Computed values

Formula, Space group, System, Theory, Strain energy per atom [meV atom⁻¹], "Uniaxial stress (+ tensile, − compressive) [GPa]"
HfTaSi (hafnium tantalum silicide), No. 38, +3% uniaxial strain along [010], CHGNet 0.3.0 (machine-learned potential), 3.729, 2.284
AlBNP, No. 187, -1% uniaxial strain along [11-20], CHGNet 0.3.0+D3(BJ) (machine-learned potential), 0.801, -1.643
HfZrRe2Si2, Amm2, -0.75% uniaxial strain along [100], PET-OMAD-S (machine-learned potential), 0.698, -1.891
HfZr3CN3, R3m, +1.5% uniaxial strain along [1-100], PET-OMat-S (machine-learned potential), 2.787, 4.901